First-principles data

| crystal | space group | system | method | remark | result | experimental value |
|---|---|---|---|---|---|---|
| Cd5ZnTe6 | R3, #146 | As-for-Te substitution (site 4 of 4), site fraction 1/12 | MGGAC | - | theoretical widest gap near the Fermi level 2.032 eV; theoretical gap between filled and empty levels 0.000 eV | - |
| AgZn2GaS4 | I-42m | (100) surface, 11.0 Å film | DFT (r2SCAN) | - | theoretical smallest direct gap 1.936 eV | - |
| FeAl2B2 | P4/mbm, #127 | neutral Al monovacancy, 40-atom supercell | DFT (PBEsol) | - | mean outward shift of the defect site's first shell of neighbours 0.000 Å; largest shift of a host atom 0.080 Å | - |
| SrGa5 | P6/mmm, #191 | (11-20) surface plane, 11.4 Å thick film | r²SCAN+SOC | doubtful: it includes the strain energy of another functional's geometry | surface energy 0.66 J/m2 | - |
| ThCr2Si2-type RbCo2Se2 | I4/mmm | (101) surface, 11.0 Å film | r²SCAN+rVV10 | - | surface energy 0.60 J/m2 | - |
| V3Te2 | I4/mmm, #139 | P-for-Te substitution, site fraction 1/10 | vdW-DF-cx | doubtful: it includes the strain energy of another functional's geometry | substitution energy -0.42 eV | - |
| Zr3WN6 | Cmc21, #36 | neutral Zr monovacancy (site 2 of 2), 40-atom host supercell, chemical potentials taken from the elemental phases | hybrid DFT (HSE06) | doubtful: it includes the strain energy of another functional's geometry | formation energy 8.20 eV | - |
| Mg2InSbN4 | Pmn21 | Ge substituting for Sb, 1 in 4 | vdW-DF2 | doubtful: it includes the strain energy of another functional's geometry | substitution energy 0.07 eV | - |
| Nb6IrSn | Pm-3, #200 | - | LAK | - | density of states within about 0.4 eV of the Fermi level 0.936 states/eV per atom | - |
| ZrFe4Si2 | P42/mnm, #136 | (001) surface plane, 9.2 Å thick film | DFT (r2SCAN) | - | density of states within about 0.2 eV of the Fermi level 0.590 states/eV per atom; spin polarisation near the Fermi level -33.68 %; largest spin moment on one atom 2.894 μB | - |
| Au5Ag4Zn4 | I4/m, #87 | - | PET-OMat-S (machine-learned potential) | - | lowest optical phonon at the zone centre (negative if imaginary) 36.90 cm⁻¹ | - |
| westerveldite (FeAs) | - | (001) surface plane, 5.9 Å thick film | DFT (r2SCAN) | not the ground state | density of states within about 0.2 eV of the Fermi level 0.638 states/eV per atom; spin polarisation near the Fermi level -42.03 %; largest spin moment on one atom 2.667 μB | - |
| Pd13In3 | Amm2 | neutral Pd vacancy (site 4 of 7), 32-atom cell, Pd-rich | DFT (PBEsol) | - | formation energy 1.55 eV | - |
| Hf2MnRh | - | (110) slab, ca. 9 Å thick, outermost manganese exchanged for iridium | DFT-LDA | - | work function 4.21 eV | - |
| SrMg3La2 | P4/mmm, #123 | (110) surface plane, 5.6 Å thick film | hybrid DFT (HSE06) | - | theoretical band gap 0.00 eV | - |
| ordered TaSe0.25S2.75 | Pm, #6 | - | HSE06+D3(BJ) | - | theoretical band gap 0.43 eV | - |
| ordered Hg0.4Zn0.6Se0.6Te0.4 | R3m, #160 | (11-20) surface plane, 8.5 Å thick film | DFT (r2SCAN) | - | mean distance to the nearest neighbour 2.523 Å; distance between the film's outermost nuclei 7.749 Å; shortest distance between two atoms 2.409 Å | - |
| ZrTi4Ir | C2/m, #12 | - | HSE03 | - | theoretical band gap 0.00 eV | - |
| KMgSbBr6 | P312, #149 | - | DFT (PBEsol) | - | static dielectric constant 9.2 | - |
| Mo3MnGa2C2 | P3m1 | neutral Mo vacancy (site 1 of 3), 32-atom cell | DFT (r2SCAN) | - | density of states within about 0.4 eV of the Fermi level 0.428 states/eV per atom; spin polarisation near the Fermi level -9.77 %; net spin moment of the cell 9.252 μB; largest spin moment on one atom 2.592 μB | - |
| 1T-PtSe2 | - | Hf-for-Pt substitution, site fraction 1/9 | r²SCAN+rVV10 | - | density of states within about 0.4 eV of the Fermi level 0.077 states/eV per atom | - |
| In8Ga4Sb9P3 | Fmm2 | - | DFT-LDA | doubtful: it includes the strain energy of another functional's geometry | energy of mixing from In2GaP3 and In2GaSb3 in the P-4m2 structure 21.14 meV/atom | - |
| SrLa4Pt4 | I4/m, #87 | (100) surface plane, 14.3 Å thick film | DFT (r2SCAN) | - | mean distance to the nearest neighbour 2.898 Å; distance between the film's outermost nuclei 13.20 Å; shortest distance between two atoms 2.815 Å | - |
| KF | Pm-3m | (110) surface, 11.2 Å film | WC | - | ionization potential 5.21 eV | KF (Fm-3m): ionisation energy = 10.44 eV (photoelectric threshold) |
| fluorite-type CoSi2 | Fm-3m | Re substituting for Si, 1 in 16 | hybrid DFT (HSE06) | - | density of states within about 0.4 eV of the Fermi level 0.230 states/eV per atom | - |
| In2GaP3 | Pmm2, #25 | neutral In monovacancy (site 1 of 3), 24-atom supercell | DD-r²SCANH | doubtful: the moment doesn't fit the electron count, so bands are partly filled on this k-mesh | theoretical widest gap near the Fermi level 0.726 eV; theoretical gap between filled and empty levels 0.000 eV; net spin moment of the cell 1.5 μB; largest spin moment on one atom 0.240 μB | - |
| VPt2Si3 | P-4m2 | - | DFT (PBEsol) | - | theoretical band gap 0.00 eV | - |
| InAl3Sb4 | P1 | - | hybrid DFT (HSE06) | doubtful | electron effective mass 0.20 m_e | - |
| Y4SeS2 | R-3m, #166 | - | hybrid DFT (HSE06) | - | theoretical band gap 0.00 eV | - |
| Nb2TiSe6 | - | P substituting for Se (next to 1 Nb and 2 Ti) in a sheet, 1 in 18 | DFT (r2SCAN) | - | work function 5.15 eV | - |
| Cr4AlTe8 | F-43m, #216 | (001) surface plane, 16.6 Å thick film | PBEsol+DMFT | - | largest lasting moment of a d shell in the paramagnet 3.446 μB; largest instantaneous moment of a d shell 3.663 μB | - |
| OsSbTe | P21/c, #14 | (010) surface plane, 9.8 Å thick film | HSE03 | - | work function 4.59 eV | - |